hexagonal Ga3 Pd2 Pt1 Sc3 in P-62m
functional: r²SCAN
shear modulus: 38.7 GPa
Young's modulus: 105 GPa
Poisson ratio: 0.36
density: 8.05 g/cm³
hydrostatic bulk modulus: 119 GPa
universal anisotropy index: 0.87

monoclinic Ag1 Al1 La1 in C2/m
functional: r²SCAN
shear modulus: 28.3 GPa
Young's modulus: 73.6 GPa
Poisson ratio: 0.30
density: 6.22 g/cm³
hydrostatic bulk modulus: 60.9 GPa
universal anisotropy index: 0.48

monoclinic B4 Li6 O9 in P2_1/c
functional: r²SCAN
shear modulus: 27.0 GPa
Young's modulus: 70.2 GPa
Poisson ratio: 0.30
density: 2.16 g/cm³
hydrostatic bulk modulus: 48.6 GPa
universal anisotropy index: 4.9

TiIr2Al8 in Immm
functional: r²SCAN
shear modulus: 89.8 GPa
Young's modulus: 223 GPa
Poisson ratio: 0.24
density: 6.38 g/cm³
hydrostatic bulk modulus: 141 GPa
universal anisotropy index: 0.27